First-principles data

Crystal, Case, Functional, Bond distance between the indium centre and the N donor in the ligand ring [Å], In–OH bond length [Å], Shortest indium–water bond length [Å], Longest In–OH2 bond length [Å]
[In(C₂H₃N₃)₂(OH)(H₂O)₃]²⁺ dissolved in water, "octahedral, singlet, ligand bound by 2 ring N, protonated at ring N ×2; ligand, in any protonation state: 1,2,4-triazole", B3LYP-D4/C-PCM with no outer waters, 2.240, 2.060, 2.269, 2.291